Calculated properties

Crystal  Method  Remark  0 K thermochemical limit for the reaction [eV]
the gas-phase dissociative electron attachment e⁻ + OsOF → OsF⁻ + O  B2GP-PLYP-D3(BJ)//ωB97X-D3(BJ)  not checked against measurements  4.57
the gas-phase dissociative electron attachment e⁻ + Ta(NtBu)(NEt2)2 → Ta(NtBu)(NEt2) + NEt2⁻  B2GP-PLYP-D3(BJ)//ωB97X-D3(BJ)  not checked against measurements  3.32
gas-phase EI fragmentation HfCl2Br + e⁻ → [HfCl2]⁺ + Br + 2e⁻  ωB97M-V//ωB97X-D3(BJ)  not checked against measurements  11.94
the gas-phase dissociative electron attachment e⁻ + TiOI2 → TiI2⁻ + O  B2GP-PLYP-D3(BJ)//ωB97X-D3(BJ)  not checked against measurements; a ground state's spin is unsure  5.29
the gas-phase dissociative electron attachment e⁻ + ZnEt2(OH2) → ZnEt(OH2) + C2H5⁻  B2GP-PLYP-D3(BJ)//ωB97X-D3(BJ)  not checked against measurements  3.18
the gas-phase dissociative ionization e⁻ + CS → C⁺ + S + 2 e⁻  B2GP-PLYP-D3(BJ)//ωB97X-D3(BJ)  not checked against measurements  18.49
gas-phase NCO⁺ formation via e⁻ + Sc(NCO)3 → Sc(NCO)2 + NCO⁺ + 2e⁻  PBE0-D3(BJ)//ωB97X-D3(BJ)  not checked against measurements  16.93
gas-phase dissociative ionization e⁻ + GaCl2(SMe) → GaCl(SMe)⁺ + Cl + 2 e⁻  CCSD(T)//ωB97X-D3(BJ)  not checked against measurements  11.64
dissociation of an isolated GeBrI3 molecule into GeBrI2 and I⁻ upon capture of a free electron  r2SCAN-D4//ωB97X-D3(BJ)  not checked against measurements  -0.79
dissociation of an isolated SeOF2 molecule into SeF2 and O⁻ upon capture of a free electron  PBE0-D3(BJ)//ωB97X-D3(BJ)  not checked against measurements  3.10
the gas-phase ion-pair formation e⁻ + SF5 → SF4⁺ + F⁻ + e⁻  r2SCAN-D4//ωB97X-D3(BJ)  not checked against measurements  10.16
the gas-phase dissociative ionization e⁻ + GaMe3(C2H4) → GaMe3 + C2H4⁺ + 2 e⁻  CCSD(T)//ωB97X-D3(BJ)  not checked against measurements  10.69
gas-phase CF3⁺ formation via e⁻ + GeH2(CF3) → GeH2 + CF3⁺ + 2e⁻  ωB97M-V//ωB97X-D3(BJ)  not checked against measurements  10.98
gas-phase dissociative ionization e⁻ + RuCpMe → RuMe⁺ + Cp + 2 e⁻  ωB97M-V//ωB97X-D3(BJ)  not checked against measurements; a ground state's spin is unsure  11.36
gas-phase electron-impact dissociative ionization e + VO(NH2)3 → VO(NH2)2⁺ + NH2 + 2e  PBE0-D3(BJ)//ωB97X-D3(BJ)  not checked against measurements  10.88
gas-phase CO⁺ formation via e⁻ + Fe(CO)3(PH3) → Fe(CO)2(PH3) + CO⁺ + 2e⁻  r2SCAN-D4//ωB97X-D3(BJ)  not checked against measurements; the double hybrid and the other functionals disagree; a ground state's spin is unsure  15.63